Simulation summary

According to r²SCAN+rVV10, the reaction [C4H10N]* + HfCl4 → Cl* + [C4H10N]HfCl3 at a full inhibitor layer of butylamine (bound by BuNH2 → C4H10N* + ½ H2; 6.1 per nm²), less one molecule per cell, on clean Cu(111) (1.48 nm² surface unit cell) has a Bader charge of the reacting Cu atom at the transition state of 0.12 e, a Bader charge of the reacting N atom at the transition state of -1.31 e, a Bader charge of the reacting Hf atom at the transition state of 2.40 e and a Bader charge of the reacting Cl atom at the transition state of -0.65 e.